First-principles data

DD-PBE0 on HSE06 geometries predicts that silicon-site magnesium adjacent to a silicon monovacancy (Mg_{Si}–V_{Si}) in 4H-carborundum (4H polytype, charge +1, spin 3/2, on the quasi-cubic site of Si and the quasi-cubic site of Si, about C1 symmetry, nucleus: C with 3 Si at 1.84 to 1.86 Å, with the most spin, mean of 2 alike) (remark: a state with opposed spins is lower; the ground state is unsure) has an A_iso(¹³C) of 33.4 MHz, a dipolar ¹³C hyperfine coupling constant T (A∥ = a_iso + 2T) of 20.6 MHz and a Voronoi spin population of the atom of 0.724 electrons.